Calculations on the gas-phase dissociative ionization e⁻ + BMeI2 → BMeI⁺ + I + 2 e⁻ with PBE0-D3(BJ)//ωB97X-D3(BJ) (remark: not checked against measurements) yield a thermodynamic threshold (T = 0 K) of 10.08 eV.
Calculations on the gas-phase dissociative electron attachment e⁻ + TaClBr → TaCl⁻ + Br with B2GP-PLYP-D3(BJ)//ωB97X-D3(BJ) (remark: not checked against measurements; includes a large, rough spin-orbit shift; a ground state's spin is unsure) yield a thermodynamic threshold (T = 0 K) of 3.36 eV.
With B2GP-PLYP-D3(BJ)//ωB97X-D3(BJ), we obtain for the gas-phase dissociative ionization e⁻ + SnMe2(OH) → SnMe(OH)⁺ + CH3 + 2 e⁻ (remark: not checked against measurements) a thermodynamic threshold (T = 0 K) of 9.37 eV.
With PBE0-D3(BJ)//ωB97X-D3(BJ), we obtain for the gas-phase dissociative ionization e⁻ + Bi(OMe) → Bi + OCH3⁺ (rearranged) + 2 e⁻ (remark: not checked against measurements) a thermodynamic threshold (T = 0 K) of 9.46 eV.